Simulation summary

| compound | space group | system | functional | remark | result |
|---|---|---|---|---|---|
| K2Li4LuScSb4 | C2/m | - | r²SCAN | doubtful: it includes the strain energy of another functional's geometry | excess enthalpy over a mechanical mixture of P-3m1 KLi2LuSb2 and P-3m1 KLi2ScSb2 2.616 meV/atom |
| ZrTa2MoS8 | Pmm2 | neutral Mo-on-Ta antisite defect (Mo_Ta) (site 1 of 2), supercell of 24 atoms | rVV10 | - | mean density of states in a window of roughly ±0.4 eV centred on EF 0.535 states/eV per atom; spin polarisation near the Fermi level -1.03 %; total spin moment per cell 1.265 μB; maximum spin magnetic moment on a single atom 0.461 μB |
| Cd4OF6 | P42/nmc | H on the F site (H_F) (site 1 of 2), 1 in every 24 substituted | HSE06 | - | lattice parameter a 7.515 Å; lattice parameter c 5.476 Å; average of the 4 shortest interatomic distances from the doping site 2.292 Å; ΔV/V (per-atom volumes) -0.050 % |
| CuC4N2H4Cl2 | - | neutral C-on-N antisite defect (C_N) in a sheet, supercell of 26 atoms | HSE06 | doubtful | theoretical largest spacing between adjacent energy levels near the Fermi level 2.536 eV |